Simulation summary

## Al8Pd2Ir (C2/m)
r²SCAN results
states at the Fermi level: 0.23 per eV per atom

## Au3Y4Ge (Pmm2)
r²SCAN results
states at the Fermi level: 0.55 per eV per atom

## YbPd3B (Pm-3m)
r²SCAN results
states at the Fermi level: 1.55 per eV per atom

## MnZrAs2 (P4/nmm)
r²SCAN results
states at the Fermi level: 0.41 per eV per atom

## Zn3V4Nb2N3 (C2/c)
r²SCAN results
states at the Fermi level: 0.49 per eV per atom

## Mg8Ir2Ag (C2/m)
r²SCAN results
states at the Fermi level: 0.33 per eV per atom

## UWC2 (Pnma)
r²SCAN results
states at the Fermi level: 0.56 per eV per atom

## Ga4Ni2Y3 (C2/m)
r²SCAN results
states at the Fermi level: 0.44 per eV per atom

## ZnPd2Mg4 (P4/mmm)
r²SCAN results
states at the Fermi level: 0.30 per eV per atom

## Al3CuPt4La2 (P-4m2)
r²SCAN results
states at the Fermi level: 0.61 per eV per atom

## CdRuLa4 (F-43m)
r²SCAN results
states at the Fermi level: 0.98 per eV per atom

## ZrTeS (C2/m)
r2SCAN+rVV10 results
states at the Fermi level: 0.043 per eV per atom

## In2Mg6N (P4/mmm)
r²SCAN results
states at the Fermi level: 0.29 per eV per atom

## Ga12MnY3 (P4/mmm)
r²SCAN results
states at the Fermi level: 0.37 per eV per atom

## Pd12V3Nb (P4/mmm)
r²SCAN results
states at the Fermi level: 0.44 per eV per atom

## WPaRb2O6 (Fm-3m)
r²SCAN results
states at the Fermi level: 0.45 per eV per atom

## PdIr2Mg3La3 (P-62m)
r²SCAN results
states at the Fermi level: 0.59 per eV per atom

## Sn2NaAs2 (R-3m)
r2SCAN+rVV10 results
states at the Fermi level: 0.30 per eV per atom

## Sc3P2 (Pnma)
r²SCAN results
states at the Fermi level: 0.70 per eV per atom

## SrBa2As (R3m)
r2SCAN+rVV10 results
states at the Fermi level: 0.37 per eV per atom

## La2Ni5Zn5 (Pmmm)
r²SCAN results
states at the Fermi level: 0.58 per eV per atom

## Ga2CuMg3 (Ibam)
r²SCAN results
states at the Fermi level: 0.28 per eV per atom

## Sn2AgCa (Cmcm)
r²SCAN results
states at the Fermi level: 0.30 per eV per atom

## Am5CeN6 (C2/m)
r²SCAN results
states at the Fermi level: 0.70 per eV per atom